First-principles data

With r2SCAN, we obtain for Hf5O2 (C2/c) an adsorption energy of H by r2SCAN of -1.18 eV.
Calculations on Hf8Ge15RuO48 (P1) with r2SCAN yield a density of 5.59 g/cm³, an energy above competing phases of 107 meV/atom and a cohesive energy of 5.84 eV/atom.
With r2SCAN, we obtain for intermetallic LaYCu$_{4}$ (C2/m, #12) a net moment of 0.00 μB/atom.
With HSE06, we obtain for gadolinium titanium niobate (P2$_{1}$/c, #14) a theoretical least direct gap of 5.04 eV, a density of 6.09 g/cm³ and an energy above competing phases of 11 meV/atom.
Calculations on silicon dichloride(510) surface (Cmcm, #63) with r²SCAN+rVV10 yield a surface energy of 0.07 J/m2.
Calculations on potassium hafnium nitride (KHf$_{2}$N$_{3}$) (I4/mmm, #139) with r2SCAN yield a net moment of 0.00 μB/atom.
With r2SCAN, we obtain for potassium niobium molybdenum sulfide (K$_{2}$NbMo$_{7}$S$_{16}$) (P1, #1) a largest atomic moment of 0.45 μB, a magnetisation of 0.00 T and a lead of parallel spins over the best other order of -3.5 meV per magnetic atom.
Calculations on Pd9Zn8Si2 (P4/mmm) with r2SCAN yield a net moment of 0.00 μB/atom.